Br6CdSbTl (P312), (11-20) surface plane, t_film = 3.6 Å by HISS -> calculated energy band gap 3.02 eV
BeMg2S2Se (I4mm) by DD-r2SCANH -> calculated energy band gap 3.15 eV
Ti4Ir4Si3Ge (Pm) by DFT-PBEsol -> calculated energy band gap 0.00 eV
CaCl2O4 (Ccce), 2D sheet, 1-layer-thick film by HSE06+D3 -> calculated energy band gap 4.90 eV